First-principles data

When As4 Fe1 (C2/c, #15) is calculated with PET-OMat-S (machine-learned potential) (remark: without LO-TO splitting), the ω_max(Γ) is 290 cm^-1.